First-principles data

GaIn<sub>5</sub>As<sub>6</sub> (space group Pm, #6), arsenic-site selenium (site 4 of 6), 16.7% Se | PBE+D3(BJ) | theoretical gap between filled and empty levels: 0.000 eV